First-principles data

Q: What does r2SCAN give for MgZr2Ge2 (P4/mbm, #127)?
A: The mean Bader effective charge Q_B of Mg is 1.43 e, the mean Bader effective charge Q_B of Zr is 1.25 e and the mean Bader effective charge Q_B of Ge is -1.97 e.

Q: What does r2SCAN give for Ti2TaZn3 (P4/mmm)?
A: The plasma frequency is 4.69 eV, the Fermi-surface rms average of v_F is 5.30 ×10⁵ m/s, the electrical resistivity times electron MFP is 12.5 ×10⁻¹⁶ Ω m², the minimum plasma energy ħω_p is 3.13 eV, the maximum plasma energy ħω_p is 5.30 eV and the resistivity scaling figure of merit ρλ for the best axis is 9.75 ×10⁻¹⁶ Ω m².

Task: estimate the r²SCAN+rVV10 result for Rb3UPu2Se6 (C2/m, #12).
Answer: hole mass along the a-axis 2.2 mₑ and hole mass along the b-axis 6.5 mₑ

Task: estimate the HSE06 result for BaMgS2 (P4/nmm, #129).
Answer: calculated smallest direct band-gap energy E_g,dir 3.45 eV and calculated fundamental gap including spin–orbit effects 2.96 eV